First-principles data

| formula | symmetry | case | observed | theory | remark | result |
|---|---|---|---|---|---|---|
| HfLa2O8W | Pc | neutral La vacancy (site 2 of 2), calculated in a cell of 24 atoms | - | r²SCAN | - | net spin magnetic moment per cell 3 Bohr magnetons; maximum local spin moment 0.407 Bohr magnetons |
| MoPt | P-6m2 | neutral Mo-on-Pt antisite, under -1% of biaxial strain in the (0001) plane, 36-atom cell | - | PBEsol | - | density of states N(E) averaged over approximately E_F ± 0.4 eV 0.800 states/eV per atom |
| PbTe | - | (001) film, about 10 Å thick, with Cd for the outermost Pb | - | LDA | doubtful | density of states N(E) averaged over approximately E_F ± 0.2 eV 0.466 states/eV per atom |
| K2O3Te | P-3 | - | - | PBEsol | - | E_f -1.56 eV/atom |
| GeSiW | Pmmn | Zr replacing W (next to 4 Ge and 6 Si), doped with 12.5% zirconium | - | LDA | - | density of states N(E) averaged over approximately E_F ± 0.4 eV 0.256 states/eV per atom |
| HfTi3 | Imm2 | - | - | PBE | - | density 7.163 g/cm³; mean nearest-neighbour (NN) spacing 2.921 Å; unit cell dimension a 3.027 Å; unit cell dimension b 9.501 Å; lattice parameter c 5.192 Å; Hf–neighbour distance averaged over the 12 closest atoms 2.984 Å |
| RuCuAl4 | P4/mmm | (101) surface, 6.7 Å film | - | PBEsol | - | WF 4.36 eV |
| HfZr2N3 | C2/m | (010) surface, 9.6 Å film | - | PBEsol | - | density of states N(E) averaged over approximately E_F ± 0.2 eV 0.338 states/eV per atom |
| BiSbSe3 | - | nanosheet | - | HSE06 | - | calculated largest gap near E_F 1.106 eV; calculated HOMO-LUMO gap 1.106 eV |
| CoNiSi2 (010) | Pmc2_1 | film thickness 11.5 Å | - | PBEsol | - | WF 4.27 eV |
| ScAlO3 perovskite | Pnma | (001) surface, 5.0 Å film | - | MS2 | - | calculated band gap 3.47 eV |
| WC-type CCr (11-20) | P-6m2 | film thickness 6.7 Å | - | optB88-vdW | doubtful | WF 4.33 eV |
| diamond cubic Si (111) | Fd-3m | 6.3 Å thick hydrogen-passivated film | - | LDA | - | electron affinity χ 3.72 eV |
| GaBi | P4/nmm | (100) surface, 7.0 Å film | - | PBEsol | - | density of states N(E) averaged over approximately E_F ± 0.2 eV 0.544 states/eV per atom |
| CoNi2 | P-3m1 | - | - | MEAM (force field) | - | arithmetic mean of the Voigt and Reuss shear moduli 92.67 GPa; E_Hill 242.3 GPa; C11 346.2 GPa; C12 140.4 GPa; C13 136.7 GPa; C33 364.7 GPa |
| Co2Cu | P-3m1 | Ni substituting for Co, 1 in 18 | - | PBEsol | - | unit cell dimension a 2.464 Å; lattice parameter c 6.104 Å; average distance from the impurity site to the 12 nearest atoms 2.465 Å; per-atom volume change ΔV/V_0 0.110 % |
| quartz (O2Si) | P3_221 | (0001) surface, film thickness 9.1 Å | O2Si (quartz, P3121): mean surface energy 0.78 J/m² (powder) | PBE | doubtful: it includes the strain energy of another functional's geometry | specific surface energy 2.23 J/m2 |
| Ba2CoH6O6 | P2_1/c | neutral H vacancy (site 1 of 3), 30-atom host supercell, chemical potentials taken from the elemental phases | - | r²SCAN | doubtful: it includes the strain energy of another functional's geometry | defect formation energy 1.40 eV |
| CoRh | P4/mmm | - | - | PBE | - | unit cell dimension a 2.659 Å; lattice parameter c 10.68 Å; density 10.68 g/cm³; mean nearest-neighbour (NN) spacing 2.543 Å; minimum atomic pair distance r_min 2.461 Å |
| S3Sn2Te | P2_1/m | - | - | PET-OMAD-S+D3(BJ) (machine-learned potential) | - | E_f -0.44 eV/atom |
| PtTe2 | - | P replacing Te in a sheet, doped with 7.14% phosphorus | - | r²SCAN | - | IP 4.84 eV |
| O4SiTi (100) | Cmmm | film thickness 9.5 Å | - | PBE | - | mean nearest-neighbour (NN) spacing 1.791 Å; film thickness (nucleus to nucleus) 8.780 Å; minimum atomic pair distance r_min 1.699 Å |
| vacancy-ordered double perovskite I6PtRb2 | - | Se replacing I, sublattice concentration 1/24 | - | TPSS | - | net spin magnetic moment per cell 1 Bohr magnetons; maximum local spin moment 0.446 Bohr magnetons |
| CTa (110) | F-43m | film thickness 10.1 Å | CTa (phase not stated): mean surface energy 1.29 J/m² (1373 K) | LDA | - | specific surface energy 2.62 J/m2 |